First-principles data

Ta8Pd [I4/mmm] (external pressure of 3 GPa) was studied in SevenNet-l3i5 (machine-learned potential), where its mean atomic volume equals 18 Å^3/atom.
Within SevenNet-0 (machine-learned potential), CsKRbLaI6 [R3] is found to have a formation enthalpy of -1.7 eV atom⁻¹.